Calculated properties

When Al3Cu2NiHfY2 (Amm2, No. 38) is calculated with HSE12s, the N(E) within ~0.2 eV of E_F is 0.583 states/eV per atom.
We ran HSE on GaMgCaSr (F-43m, No. 216) and found that its N(E) within ~0.2 eV of E_F is 0.464 states/eV per atom, its mean carrier speed at the Fermi energy is 7.103 10⁵ m/s, its Hill shear modulus is 18.88 GPa, its E_VRH is 46.23 GPa, its C11 is 41.36 GPa and its C12 is 21.24 GPa.
When MoWNb2 (Fm-3m, No. 225) is calculated with rSCAN, the N(E) within ~0.2 eV of E_F is 0.576 states/eV per atom and the mean carrier speed at the Fermi energy is 8.187 10⁵ m/s.
We ran HSE on PdNiRh4La2B2 (I4/mmm, No. 139) and found that its N(E) within ~0.2 eV of E_F is 0.117 states/eV per atom.
When Cu3Ni4 (R3, No. 146) (in the unit cell of Pt4Cu3) is calculated with GGA-PBEsol, the N(E) within ~0.2 eV of E_F is 1.381 states/eV per atom, the DOS spin polarization near E_F is -65.76 % and the maximum atom-resolved spin moment is 0.526 μB.
We ran LAK on Fe3PtNi2 (P3m1) and found that its N(E) within ~0.2 eV of E_F is 0.838 states/eV per atom, its DOS spin polarization near E_F is -68.17 % and its maximum atom-resolved spin moment is 3.090 μB.
When zeta′-SnAu5 (P = 5 GPa) is calculated with r²SCAN+rVV10, the N(E) within ~0.2 eV of E_F is 0.250 states/eV per atom.
We ran r²SCAN+D3(BJ) on S (P4_2/mnm, No. 136) and found that its N(E) within ~0.2 eV of E_F is 0.510 states/eV per atom and its mean carrier speed at the Fermi energy is 5.450 10⁵ m/s.
When LaNi3Cu2 (P6/mmm) (+2.4% biaxial strain in the (0001) plane, other dimensions held) is calculated with r²SCAN, the N(E) within ~0.2 eV of E_F is 0.572 states/eV per atom, the strain energy is 14.86 meV/atom and the avg. in-plane stress (+ = tension) is 6.495 GPa.
When SnTiSe4 (C2/m, No. 12) (biaxially strained by -1.2% in the (100) plane) is calculated with rVV10, the N(E) within ~0.2 eV of E_F is 0.380 states/eV per atom, the strain energy is 1.601 meV/atom and the avg. in-plane stress (+ = tension) is -0.930 GPa.
When Tl3MgBa (I-4m2, No. 119) is calculated with rSCAN, the N(E) within ~0.2 eV of E_F is 0.362 states/eV per atom.
When Mo2HfN (Cmmm, No. 65) is calculated with MS2, the N(E) within ~0.2 eV of E_F is 0.768 states/eV per atom and the mean carrier speed at the Fermi energy is 3.543 10⁵ m/s.
When Ni4Mn3Co (P4/mmm, No. 123) (ε_[110] = +0.8%, uniaxial) is calculated with BLYP (remark: not the ground state), the N(E) within ~0.2 eV of E_F is 1.323 states/eV per atom, the DOS spin polarization near E_F is 11.94 % and the maximum atom-resolved spin moment is 1.702 μB.
When Ti2GeSi3 (Pmm2) is calculated with LDA (VWN), the N(E) within ~0.2 eV of E_F is 0.498 states/eV per atom.
We ran GGA-PBEsol on TiCo2Ge (Fm-3m) (+2% biaxial strain in the (110) plane, other dimensions held) and found that its N(E) within ~0.2 eV of E_F is 0.367 states/eV per atom, its mean carrier speed at the Fermi energy is 2.748 10⁵ m/s, its DOS spin polarization near E_F is 42.65 %, its maximum atom-resolved spin moment is 1.035 μB, its strain energy is 13.63 meV/atom and its avg. in-plane stress (+ = tension) is 8.725 GPa.
When Zn6TiMg2 (P6/mmm, No. 191) is calculated with r²SCAN, the N(E) within ~0.2 eV of E_F is 0.501 states/eV per atom.